TiF$_4$ on fluorinated α-Al$_2$O$_3$(0001) with 15.3 bridging F/nm², non-dissociative adsorption, θ = 0.73 nm⁻²; r2SCAN+rVV10 (remark: not checked against measurements); adsorption energy (negative if bound): -0.30 eV
Zr(NEtMe)4 adsorbed on Si0.5Ge0.5(100)-(2×1), with one Cl on each dimer atom, non-dissociative adsorption, θ = 0.41 nm⁻²; rev-vdW-DF2//r2SCAN+rVV10 (remark: not checked against measurements; the gap nearly closes, so it's sensitive to the cell and method; one random arrangement of the alloy); adsorption energy (negative if bound): -0.63 eV